We ran DFT (r2SCAN) on the neutral tungsten vacancy (V$_\text{W}$) in HfWCr$_{4}$ (space group F$\bar{4}$3m) (simulation box of 24 atoms) and found that its mean outward shift of the defect site's first shell of neighbours is 0.000 Å and its largest shift of a host atom is 0.112 Å.